DFT results

Se4SnTi [P-1], hafnium on the tin site, 1 out of 4 by optB88-vdW (remark: doubtful: it includes the strain energy of another functional's geometry) => substitution energy -3.64 eV
ilmenite magnesium metatitanate, tin on the titanium site, 1 out of 8 by AM05 (remark: doubtful: it includes the strain energy of another functional's geometry) => substitution energy 4.63 eV
Al3GaIn2P6 [P3m1], silicon on the indium site (site 1 of 2), 1 out of 6 by DFT-PBEsol => substitution energy 0.55 eV
LuVO4 [C2/c], Pd substituting for Lu, 1 in 4 by DFT-r2SCAN => substitution energy 11.06 eV
CaF2-type platinum dialuminide, magnesium on the platinum site, 1 out of 8 by SOGGA (remark: doubtful: it includes the strain energy of another functional's geometry) => substitution energy 3.81 eV
rock-salt tin monotelluride [Fm-3m], bismuth on the tellurium site, 1 out of 16 by PET-MAD-S 1.6 (machine-learned potential) => substitution energy 0.94 eV
MgPd4In3 [I4/mmm], Cd substituting for Mg, 1 in 4 by DFT (LDA) (remark: doubtful: it includes the strain energy of another functional's geometry) => substitution energy 0.76 eV
zinc-blende mercuric telluride, germanium on the tellurium site, 1 out of 27 by DFT-r2SCAN => substitution energy 1.80 eV
L12 FeNi3, ruthenium on the iron site, 1 out of 8 by DFT-PBEsol => substitution energy 0.99 eV
stannite Cu2CdGeSe4 [I-42m], Sn substituting for Se, 1 in 16 by DFT-r2SCAN => substitution energy 2.20 eV
Br3ClOs [Cc], iron on the osmium site, 1 out of 6 by rVV10 => substitution energy -1.36 eV
Y2ScIn3Se6 [C2/m], Tl substituting for In (site 2 of 2), 1 in 12 by DFT-HSE06 (remark: doubtful: it includes the strain energy of another functional's geometry) => substitution energy -0.38 eV
CCoLa2Mg [P4/mmm], silicon on the carbon site, 1 out of 6 by DFT (LDA) => substitution energy 0.09 eV
Ca4OCl6 [P63mc], S substituting for O, 1 in 4 by rev-vdW-DF2 (remark: doubtful: it includes the strain energy of another functional's geometry) => substitution energy 3.41 eV
CScSnZr [P-3m1], lutetium on the scandium site, 1 out of 8 by SOGGA (remark: doubtful: it includes the strain energy of another functional's geometry) => substitution energy 0.25 eV
AsMg2P3Si2 [C2], bismuth on the arsenic site, 1 out of 8 by DFT (LDA) (remark: doubtful: it includes the strain energy of another functional's geometry) => substitution energy 1.24 eV
AuSnZr6 [Pm-3], bismuth on the tin site, 1 out of 4 by DFT-HSE06 => substitution energy 0.48 eV
orthorhombic copper metagermanate [Pmma], lithium on the germanium site, 1 out of 6 by N12 (remark: not the ground state; doubtful: it includes the strain energy of another functional's geometry) => substitution energy 3.30 eV
Al5Ba5Sn [P-6m2], gallium on the aluminum site (4-fold site), 1 out of 20 by MACE-MPA-0 (machine-learned potential) => substitution energy -0.27 eV
alpha2-trititanium aluminide, tungsten on the aluminum site, 1 out of 6 by PET-OMAD-S (machine-learned potential) => substitution energy 1.66 eV
AuCu3In [C2/c], Ag substituting for In, 1 in 6 by MACE-MPA-0 (machine-learned potential) => substitution energy 0.32 eV
Cu6Ge2Y [P4/mmm], gallium on the germanium site, 1 out of 8 by DFT-HSE06 => substitution energy 0.02 eV
In3Ga3N5As [Cm], C substituting for N (site 4 of 5), 1 in 15 by DFT (LDA) (remark: doubtful: it includes the strain energy of another functional's geometry) => substitution energy 1.77 eV
stannite CZGS [I-42m], cadmium on the germanium site, 1 out of 4 by SevenNet-0 (machine-learned potential) => substitution energy 0.46 eV